Simulation summary

1. Sc2Se3 (scandium sesquiselenide) [P-1]: r²SCAN electron effective mass at 9° from the normal to the bc plane 0.57 m_0, electron effective mass at 3° from the b axis 0.79 m_0, conduction-band effective mass normal to the (001) plane 30 m_0
2. CdTl2SnPo4 [I-42m]: r2SCAN+rVV10 me* (∥ ab) 0.16 m_0, me* along c 0.12 m_0
3. SbO(PO4) [P212121]: r²SCAN electron effective mass me* along the a direction 0.45 m_0, me* along c 0.50 m_0, electron effective mass along the b axis 0.59 m_0
4. Rb2RaTa2O7 [I4/mmm]: r²SCAN me* (∥ ab) 0.33 m_0
5. LiTlPbCl6 [P-31c]: r2SCAN+rVV10 me* (∥ ab) 1.9 m_0, me* along c 2.0 m_0
6. K2PtBr6 [C2/m]: r2SCAN+rVV10 electron effective mass along a direction 4° from [001] 0.66 m_0, electron effective mass perpendicular to that direction 0.57 m_0
7. CdZnS2 [I-42d]: r²SCAN me* (∥ ab) 0.18 m_0, me* along c 0.19 m_0
8. C19H15NO3S [P-1]: r2SCAN+rVV10 conduction-band effective mass along the [110] axis 2.0 m_0, electron effective mass along a direction 3° from [1−10] 22 m_0
9. CsRb2Br3 [P-3m1]: r2SCAN+rVV10 me* (∥ ab) 0.38 m_0, me* along c 0.39 m_0
10. BaCaAl4O8 [Imm2]: r²SCAN electron effective mass along the b axis 0.41 m_0, me* along c 0.42 m_0, electron effective mass me* along the a direction 0.46 m_0
11. CdI2-type magnesium diiodide [P-3m1]: r2SCAN+rVV10 me* (∥ ab) 0.40 m_0, me* along c 1.4 m_0
12. Fe10O9F11 [Pm]: r2SCAN+U electron effective mass along a direction 4° from [001] 48 m_0
13. Cs3IrF6 [C2/m]: r²SCAN electron effective mass along a direction 18° from [101] 2.7 m_0, electron effective mass along a direction 14° from [10−1] 3.3 m_0, electron effective mass along the b axis 3.7 m_0
14. MgHgF6 [R-3]: r²SCAN me* (∥ ab) 9.0 m_0, me* along c 8.5 m_0
15. Na4FeU3N8 [C2/m]: r²SCAN electron effective mass me* at 10° from a 4.3 m_0, electron effective mass along the b axis 5.8 m_0, electron effective mass at 10° from c* 10 m_0
16. Rb3LaU2Se6 [C2/m]: r2SCAN+rVV10 electron effective mass along the b axis 0.33 m_0, electron effective mass me* along the a direction 0.34 m_0, conduction-band effective mass normal to the (001) plane 0.71 m_0
17. SrPuRuO6 [P-31c]: r²SCAN me* (∥ ab) 8.1 m_0
18. Y2MnS4 [Cmc21]: r²SCAN electron effective mass me* along the a direction 0.38 m_0, electron effective mass along the b axis 0.73 m_0, me* along c 0.97 m_0
19. NaPaCl5 [C2/c]: r2SCAN+rVV10 electron effective mass along a direction 5° from [001] 48 m_0
20. Rb2RaU2O7 [I4/mmm]: r2SCAN+U me* (∥ ab) 2.7 m_0
21. LiBa2ReN4 [P21/m]: r²SCAN me* along c 0.44 m_0, electron effective mass along the b axis 0.65 m_0, conduction-band effective mass along the bc-plane normal 2.8 m_0
22. NaPuMoO4(SeO4) [I-4]: r²SCAN me* (∥ ab) 1.9 m_0, me* along c 3.7 m_0
23. Ti2CoRhSb2 [Pm]: r²SCAN electron effective mass me* at 2° from a 1.7 m_0, electron effective mass along the b axis 2.2 m_0, electron effective mass at 2° from c* 8.3 m_0
24. MgNi3F8 [R-3m]: r2SCAN+U+rVV10 me* (∥ ab) 8.3 m_0, me* along c 8.3 m_0